We ran rev-vdW-DF2 on the reaction OH* → H* + O* on Si-terminated tetragonal MoSi2(112) precovered with 7.3 O per nm² (in-plane cell area 1.24 nm²) (remark: this method missed its lab check on clean surfaces' barriers; the layer has a lower arrangement that the search missed; the surface itself rearranges; counts from the reactant's rearranged layer; may include a further rebuilding of the surface) and found that its transition-state energy relative to that on the clean surface, both referenced to the gas phase is -1.32 eV.

When the reaction Ir(MeCp)(chd)* → Ir(cyclo[CH2CHCHCHCHCH])(MeCp)* + H* on Ir(111) precovered with 3.7 NH per nm² (1.61 nm² cell, chd: 1,3-cyclohexadiene) is calculated with r2SCAN+rVV10//rev-vdW-DF2 (remark: the same calculation in rev-vdW-DF2 missed its lab check on clean surfaces' barriers; the barrier may be too high, as the path starts above the reactants' lowest state; the layer rearranges into a higher form than its reference, and a lower one may exist; the search may have missed a lower arrangement of the layer; it binds differently on the clean surface), the transition-state energy relative to that on the clean surface, both referenced to the gas phase is 1.09 eV.

We ran rev-vdW-DF2 on MoBr₄(ads) → MoBr₃(ads) + Br(ads) on Mo(110) at a N precoverage of 8.0 nm⁻² (in-plane cell area 1.12 nm²) (remark: this method missed its lab check on clean surfaces' barriers; the saddle has no imaginary mode on a rigid slab; the layer rearranges into a higher form than its reference, and a lower one may exist; the clean surface's value is doubtful) and found that its transition-state energy relative to that on the clean surface, both referenced to the gas phase is 3.30 eV.

When the reaction Cu(iPr-amd)* → Cu(CH3CH(CH2)NC(CH3)NCH(CH3)CH3)* + H* on Al-terminated θ-CuAl2(001) precovered with 21.9 Cu per nm² (1.83 nm² cell, iPr-amd: N,N'-diisopropylacetamidinate) is calculated with rev-vdW-DF2 (remark: this method missed its lab check on clean surfaces' barriers; the surface itself rearranges; counts from the reactant's rearranged layer; the top may be too high, as its layer is in a higher form than the reactant's; the layer is metastable; the clean surface was searched harder than the layer), the transition-state energy relative to that on the clean surface, both referenced to the gas phase is -0.30 eV.

We ran r2SCAN+rVV10//rev-vdW-DF2 on the reaction RuCp2* + O* → Ru(cyclo[CCHCHCHCH])(Cp)* + OH* on Ru(0001) precovered with 5.0 O per nm² (in-plane cell area 1.59 nm²) (remark: the same calculation in rev-vdW-DF2 missed its lab check on clean surfaces' barriers; the clean surface was searched harder than the layer; only an estimate, as no saddle converged; the clean surface's cell may differ in width) and found that its transition-state energy relative to that on the clean surface, both referenced to the gas phase is 0.70 eV.

We ran r2SCAN+rVV10//rev-vdW-DF2 on the reaction AlH3(N(CH3)3)* → AlH3* + N(CH3)3* on Al/Ni-terminated NiAl(110) precovered with 1.8 (Cp) per nm² (1.64 nm² cell) (remark: the same calculation in rev-vdW-DF2 missed its lab check on clean surfaces' barriers; only an estimate, as no saddle converged; the clean surface's cell may differ in width; the clean surface's value is doubtful) and found that its transition-state energy relative to that on the clean surface, both referenced to the gas phase is 0.34 eV.

When the reaction Rh(CH2CHCH2)3* → Rh(CH2CHCH2)2(CH2CHCH)* + H* on Rh(111) precovered with 3.8 NH per nm² (1.57 nm² cell) is calculated with r2SCAN+rVV10//rev-vdW-DF2 (remark: the same calculation in rev-vdW-DF2 missed its lab check on clean surfaces' barriers; the slab's lower magnetic state isn't used; it binds differently on the clean surface), the transition-state energy relative to that on the clean surface, both referenced to the gas phase is 0.54 eV.

When the reaction H2* → 2 H* on Si-terminated CoSi2(111) precovered with 8.1 Cl per nm² (in-plane cell area 1.12 nm²) is calculated with rev-vdW-DF2 (remark: this method missed its lab check on clean surfaces' barriers; the surface itself rearranges; the clean surface was searched harder than the layer; DFT didn't follow the whole path; the clean surface's value is doubtful), the transition-state energy relative to that on the clean surface, both referenced to the gas phase is 0.49 eV.